Calculated properties

r²SCAN+rVV10 gives the band of the scissor of SiH2 bonded to two Si (one mode per cell) at the reacting site before the step Si2H5* → SiH* + SiH4(g) (at two bonded surface atoms (Si-Si2H5 and Si-H)) on H-terminated Si(110) (apart from the reaction site) (cell area 1.3 nm²) (remark: not checked against measurements; this method's intensities are noisy on Si and Ge, and weak ones by twofold or more) a surface-normal component of the infrared intensity per cell of 8.7 km/mol.